{"formula": "trigonal Cu₂AgCo", "sg": "P3m1, trigonal", "case": "cobalt-site iron, 25% Fe doping", "xc": "DFT (r2SCAN)", "unit cell dimension a [Å]": 2.640, "c lattice constant [Å]": 8.659, "mean distance between the dopant and its 12 nearest neighbours [Å]": 2.655, "volume change per atom [%]": 0.560}